Calculated properties

interstitial H in non-crystalline Sn-Zn oxide of metal ratio Sn:Zn = 2:1, charge state -1, H bonded to Sn (1.69 Å), closest O 2.19 Å away from H
functional: r²SCAN
remark: a learned potential made the glass; this method's wavenumbers just missed their lab check
highest harmonic wavenumber of H: 2019 cm^-1
Bader charge of H: -0.29 e

H interstitial in amorphous In-Hf-Zn-O (In:Hf:Zn = 3:1:2), defect charge -1, H bridging two In at 1.79 and 1.90 Å, H to nearest O 2.51 Å
functional: r²SCAN
remark: a learned potential made the glass; this method's wavenumbers just missed their lab check
highest harmonic wavenumber of H: 1714 cm^-1
Bader charge of H: -0.42 e

H-occupied O vacancy in amorphous In-Hf oxide with In:Hf = 5:1, defect charge +1, H bridging two In at 1.86 and 2.01 Å, H to nearest O 2.64 Å
functional: r²SCAN
remark: a learned potential made the glass; this method's wavenumbers just missed their lab check
highest harmonic wavenumber of H: 1504 cm^-1
Bader charge of H: -0.46 e

substitutional hydrogen on an oxygen site, H_O, in amorphous indium tungsten zinc oxide (In:W:Zn = 3:1:2), Zn–H–In bridge in charge state +1, Zn–H 1.65 Å, H–In 2.02 Å, min. H···O separation 2.71 Å
functional: r²SCAN
remark: a learned potential made the glass; this method's wavenumbers just missed their lab check
highest harmonic wavenumber of H: 1467 cm^-1
Bader charge of H: -0.44 e

interstitially incorporated H in amorphous In–Ga–Sn–Zn–O (atomic ratio In:Ga:Sn:Zn = 2:1:1:2), Zn–H–In bridge in charge state -1, Zn–H 1.70 Å, H–In 1.84 Å, min. H···O separation 2.51 Å
functional: r²SCAN
remark: a learned potential made the glass; this method's wavenumbers just missed their lab check
highest harmonic wavenumber of H: 1733 cm^-1
Bader charge of H: -0.43 e

interstitial H in amorphous Al-Sn-Zn oxide (Al:Sn:Zn = 1:2:4), charge -1, with H bonded to Zn at 1.69 Å, Zn at 1.75 Å, and 2.49 Å from the nearest O
functional: r²SCAN
remark: a learned potential made the glass; this method's wavenumbers just missed their lab check
highest harmonic wavenumber of H: 1500 cm^-1
Bader charge of H: -0.44 e

H-occupied O vacancy in amorphous In-Si oxide with In:Si = 5:1, defect charge +1, H bridging two In at 1.88 and 2.06 Å, H to nearest O 2.55 Å
functional: r²SCAN
remark: a learned potential made the glass; this method's wavenumbers just missed their lab check
highest harmonic wavenumber of H: 1366 cm^-1
Bader charge of H: -0.45 e

an O vacancy holding one H in amorphous In-W oxide (In:W = 5:1), charge -1, with H bonded to In at 1.80 Å, In at 2.15 Å, In at 2.41 Å, and 2.56 Å from the nearest O
functional: r²SCAN
remark: a learned potential made the glass; this method's wavenumbers just missed their lab check
highest harmonic wavenumber of H: 1538 cm^-1
Bader charge of H: -0.47 e

H-occupied O vacancy in amorphous In-Ge oxide with In:Ge = 5:1, in charge state -1, with hydrogen bound to three indium atoms (1.81, 2.39, 2.40 Å) and 2.73 Å from the nearest oxygen
functional: r²SCAN
remark: a learned potential made the glass; this method's wavenumbers just missed their lab check
highest harmonic wavenumber of H: 1479 cm^-1
Bader charge of H: -0.45 e

H interstitial in amorphous In-Si-Zn-O (In:Si:Zn = 3:1:2), defect charge -1, H bridging two In at 1.84 and 1.88 Å, H to nearest O 2.37 Å
functional: r²SCAN
remark: a learned potential made the glass; this method's wavenumbers just missed their lab check
highest harmonic wavenumber of H: 1485 cm^-1
Bader charge of H: -0.41 e

H-occupied O vacancy in amorphous Ga-Zn oxide with Ga:Zn = 5:1, defect charge -1, H bridging two Ga at 1.55 and 2.20 Å, H to nearest O 2.56 Å
functional: r²SCAN
remark: a learned potential made the glass; this method's wavenumbers just missed their lab check
highest harmonic wavenumber of H: 1916 cm^-1
Bader charge of H: -0.41 e

interstitial H in non-crystalline In-Si oxide of metal ratio In:Si = 14:1, defect charge -1, H bridging two In at 1.74 and 2.45 Å, H to nearest O 2.35 Å
functional: r²SCAN
remark: a learned potential made the glass; this method's wavenumbers just missed their lab check
highest harmonic wavenumber of H: 1739 cm^-1
Bader charge of H: -0.39 e

substitutional hydrogen on an oxygen site, H_O, in amorphous indium tin zinc oxide (In:Sn:Zn = 4:1:1), Zn–H–In bridge in charge state -1, Zn–H 1.65 Å, H–In 2.05 Å, min. H···O separation 2.69 Å
functional: r²SCAN
remark: a learned potential made the glass; this method's wavenumbers just missed their lab check
highest harmonic wavenumber of H: 1441 cm^-1
Bader charge of H: -0.47 e